Computed values

Formula, Space group, Method, Volume [Å³/atom]
MnCrPt6, P4/mmm, GGA-PBEsol, 14.4